Crystal; Case; Functional; Remark; Result
amorphous Ga-Zn oxide (Ga:Zn = 5:1); "Ga atom (bonded to 4 O; 2.43 Å from the defect) at interstitial H (charge -1; as a hydroxyl; nearest metals Ga at 2.4 Å, Ga at 2.5 Å, Ga at 2.8 Å, Ga at 3.0 Å and Ga at 3.2 Å)"; LAK on r2SCAN geometries; "such values missed their lab check; a learned potential made the glass; metals trap two of the electrons; includes a lasting rearrangement of the glass"; quadrupole coupling C_Q of ⁷¹Ga 18.3 MHz
a-In–Ga–Zn–O with cation ratio In:Ga:Zn = 1:2:1; Ga atom (bonded to 4 O at 1.81 to 1.89 Å), undefected host, quenched structure no. 6; HSE06 on r2SCAN geometries; "such values missed their lab check; a learned potential made the glass"; quadrupole coupling C_Q of ⁷¹Ga 14.9 MHz
amorphous In-Ga-Zn oxide (In:Ga:Zn = 3:2:1); "Ga atom (neighbours O at 1.86, 1.87 and 1.88 Å; H at 1.57 Å; nearest metal Zn at 3.15 Å; 1.57 Å from the defect) at an O vacancy with one H 3.5 Å away (charge -1; as H on metal; the missing O was bonded to 1 Ga and 3 Zn; the metals nearest to the vacant site are Zn at 1.5 Å, Ga at 1.7 Å, Zn at 2.0 Å, In at 3.3 Å and Ga at 3.5 Å)"; HSE06 on r2SCAN geometries; "such values missed their lab check; a learned potential made the glass; metals trap two of the electrons, and in HSE06 such forms are almost never as stable as charge +1"; "quadrupole coupling C_Q of ⁷¹Ga -15.2 MHz; field-gradient asymmetry η 0.79"
non-crystalline Ga2O3; "Ga atom (bonded to 5 O; 2.87 Å from the defect) at an O vacancy holding one H (charge +1; as H on metal; the missing O was bonded to 3 Ga; nearest metals Ga at 1.7 Å, Ga at 1.9 Å, Ga at 2.8 Å, Ga at 2.9 Å and Ga at 3.2 Å)"; HSE06 on r2SCAN geometries; "such values missed their lab check; a learned potential made the glass"; quadrupole coupling C_Q of ⁷¹Ga -17.3 MHz
a-In–Ga–Zn–O with cation ratio In:Ga:Zn = 1:3:2; "Ga atom (bonded to 4 O; to 5 O without the defect; 3.44 Å from the defect) at an O vacancy holding one H (charge -1; as H on metal; the missing O was bonded to 2 Ga and 1 Zn; nearest metals Ga at 1.5 Å, Ga at 1.6 Å, Zn at 2.0 Å, Ga at 3.5 Å and Zn at 3.5 Å)"; r2SCAN meta-GGA; "such values missed their lab check; a learned potential made the glass; metals trap two of the electrons, and in HSE06 such forms are almost never as stable as charge +1; the sign means little, as η is near 1"; "quadrupole coupling C_Q of ⁷¹Ga -19.7 MHz; field-gradient asymmetry η 0.97"
a-In–Ga–Zn–O with cation ratio In:Ga:Zn = 3:1:1; "Ga atom (bonded to 4 O; to 5 O without the defect; 3.91 Å from the defect) at an O vacancy (charge 0; the missing O was bonded to 2 In and 2 Zn; nearest metals In at 1.6 Å, In at 1.8 Å, Zn at 2.3 Å, Zn at 2.5 Å and Zn at 3.2 Å)"; r2SCAN meta-GGA; "such values missed their lab check; a learned potential made the glass; includes a lasting rearrangement of the glass"; "quadrupole coupling C_Q of ⁷¹Ga -26.9 MHz; field-gradient asymmetry η 0.34"
amorphous In-Ga-O with In:Ga = 1:5; "Ga atom (bonded to 4 O; 3.63 Å from the defect) (the lower in coupling of 2 such) at an O vacancy holding one H (charge -1; as H on metal; the missing O was bonded to 3 Ga; nearest metals Ga at 1.6 Å, Ga at 1.8 Å, Ga at 2.5 Å, Ga at 3.4 Å and Ga at 3.6 Å)"; r2SCAN meta-GGA; "such values missed their lab check; a learned potential made the glass; metals trap two of the electrons, and in HSE06 such forms are almost never as stable as charge +1"; "quadrupole coupling C_Q of ⁷¹Ga 23.0 MHz; field-gradient asymmetry η 0.22"
amorphous In-Ga-O with In:Ga = 1:2; Ga atom (bonded to 4 O at 1.79 to 1.92 Å), undefected host, quenched structure no. 7; r2SCAN meta-GGA; "such values missed their lab check; a learned potential made the glass"; "quadrupole coupling C_Q of ⁷¹Ga 30.2 MHz; field-gradient asymmetry η 0.30"
a-InGaZnO4 model prepared by cooling at 3 K/ps; "Ga atom (bonded to 4 O; 3.93 Å from the defect) at an O vacancy holding two H (charge 0; as two H on metals; the missing O was bonded to 2 In and 2 Zn; nearest metals In at 2.0 Å, Zn at 2.0 Å, Zn at 2.2 Å, In at 2.7 Å and Ga at 3.3 Å)"; r2SCAN meta-GGA; "such values missed their lab check; a learned potential made the glass"; "quadrupole coupling C_Q of ⁷¹Ga -20.3 MHz; field-gradient asymmetry η 0.73"
amorphous In-Ga-O with In:Ga = 1:1; Ga atom (bonded to 4 O at 1.86 to 1.89 Å) (the lower in coupling of 2 such), undefected host, quenched structure no. 5; r2SCAN meta-GGA; "such values missed their lab check; a learned potential made the glass; the sign means little, as η is near 1"; "quadrupole coupling C_Q of ⁷¹Ga -12.6 MHz; field-gradient asymmetry η 1"
a-In–Ga–Zn–O with cation ratio In:Ga:Zn = 2:3:1; "Ga atom (with a share of the trapped electrons; neighbours O at 1.85, 1.94 and 2.00 Å; nearest metal Ga at 2.47 Å; 0.93 Å from the defect) at an O vacancy (charge 0; the missing O was bonded to 2 Ga and 1 Zn; nearest metals Ga at 0.9 Å, Ga at 2.0 Å, Zn at 2.2 Å, Zn at 2.9 Å and Ga at 3.2 Å)"; HSE06 on r2SCAN geometries; "such values missed their lab check; a learned potential made the glass; includes a lasting rearrangement of the glass"; "quadrupole coupling C_Q of ⁷¹Ga -23.8 MHz; field-gradient asymmetry η 0.69"
amorphous Ga-Zn-O with Ga:Zn = 1:2; "Ga atom (bonded to 5 O; 3.69 Å from the defect) at interstitial H (charge -1; as H on metal; nearest metals Zn at 1.7 Å, Zn at 1.7 Å, Zn at 2.6 Å, Ga at 2.7 Å and Zn at 2.7 Å)"; HSE06 on r2SCAN geometries; "such values missed their lab check; a learned potential made the glass; usually not the lowest form at this charge"; quadrupole coupling C_Q of ⁷¹Ga -24.3 MHz